DFT results

Q: What does ωB97M-V/SMD//B3LYP-D4 give for the second transition state in the aqueous cleavage of the Si-O bond of Si(OSiH3)3-OH (a cluster model of SiO2) by HF with H3PO4 (3 further explicit waters, etchant at 1 mol/L, its parts already together, associative path; at this point: H transfer)?
A: The Si(central)–O(leaving) Wiberg index is 0.65, the charge of the central Si in Knizia's intrinsic atomic orbital scheme is 1.90 e and the IAO-derived partial atomic charge on the O being displaced is -0.83 e.

Task: estimate the ωB97M-V/SMD//B3LYP-D4 result for the first intermediate in the aqueous cleavage of the Si-O bond of Si(OSiH3)2F-OSiH3 (a cluster model of SiO2) by HF with HCl (3 further explicit waters, etchant at 1 mol/L, its parts already together, associative path; at this point: adduct).
Answer: Si(central)–O(leaving) Wiberg index 0.71, charge of the central Si in Knizia's intrinsic atomic orbital scheme 1.94 e and IAO-derived partial atomic charge on the O being displaced -1.01 e

Q: What does ωB97M-V/SMD//B3LYP-D4 give for aqueous-phase SiF3-OSiF3 (before any attack on the bond shown by the dash)?
A: The Si(central)–O(leaving) Wiberg index is 0.72, the charge of the central Si in Knizia's intrinsic atomic orbital scheme is 2.19 e, the IAO-derived partial atomic charge on the O being displaced is -1.03 e, the E_HOMO is -14.073 eV and the E(LUMO) (may correspond to a diffuse state) is 0.413 eV.

Q: What does ωB97M-V/SMD//B3LYP-D4 give for the first transition state in the aqueous cleavage of the Si-O bond of Si(CH3)2(OH)-OSi(OH)3 (a cluster model of a low-k organosilicate) by water (3 further explicit waters, in pure water, associative path; at this point: Si-O forms and 2 H transfers)?
A: The Si(central)–O(leaving) Wiberg index is 0.48, the charge of the central Si in Knizia's intrinsic atomic orbital scheme is 1.66 e, the IAO-derived partial atomic charge on the O being displaced is -1.05 e and the WBI of the forming Si–O bond is 0.44.

Q: What does ωB97M-V/SMD//B3LYP-D4 give for the third transition state in the aqueous cleavage of the Si-O bond of Si(OH)2F-OSiH3 (a cluster model of SiO2) by H3PO4 with H3O⁺ (3 further explicit waters, etchant at 1 mol/L, its parts already together, associative path; at this point: Si-O breaks)?
A: The Si(central)–O(leaving) Wiberg index is 0.20, the charge of the central Si in Knizia's intrinsic atomic orbital scheme is 1.97 e and the IAO-derived partial atomic charge on the O being displaced is -0.86 e.

Task: estimate the ωB97M-V/SMD//B3LYP-D4 result for the first transition state in the aqueous cleavage of the Si-O bond of SiF3-OAs(OH)2 (a cluster model of arsenic-doped oxide) by acid hydrolysis with H3O⁺ (3 further explicit waters, etchant at 1 mol/L, associative path; at this point: Si-O forms).
Answer: Si(central)–O(leaving) Wiberg index 0.78, charge of the central Si in Knizia's intrinsic atomic orbital scheme 2.06 e, IAO-derived partial atomic charge on the O being displaced -0.96 e and WBI of the forming Si–O bond 0.22

Task: estimate the ωB97M-V/SMD//B3LYP-D4 result for the first transition state in the aqueous cleavage of the Si-O bond of Si(OH)2F-OSiH3 (a cluster model of SiO2) by OH⁻ (2 further explicit waters, etchant at 1 mol/L, associative path; at this point: Si-O forms).
Answer: Si(central)–O(leaving) Wiberg index 0.70, charge of the central Si in Knizia's intrinsic atomic orbital scheme 1.95 e, IAO-derived partial atomic charge on the O being displaced -1.02 e and WBI of the forming Si–O bond 0.18

Q: What does ωB97M-V/SMD//B3LYP-D4 give for the second transition state in the aqueous cleavage of the Si-O bond of SiF3-OSi(CH3)3 (a cluster model of a silylated oxide or low-k film) by OH⁻ (3 further explicit waters, etchant at 1 mol/L, associative path; at this point: Si-O forms)?
A: The Si(central)–O(leaving) Wiberg index is 0.61, the charge of the central Si in Knizia's intrinsic atomic orbital scheme is 1.97 e, the IAO-derived partial atomic charge on the O being displaced is -1.00 e and the WBI of the forming Si–O bond is 0.08.